First-principles data

MACE-MPA-0 (machine-learned potential) run on monoclinic Sr2Ag4Ga2SnSi [No. 5] (remark: doubtful: the cell and its end members may not have kept one structure) finished: energy relative to the composition-weighted average of SrAg2GaSn and SrAg2GaSi in their Imm2 forms = -2.402 meV atom⁻¹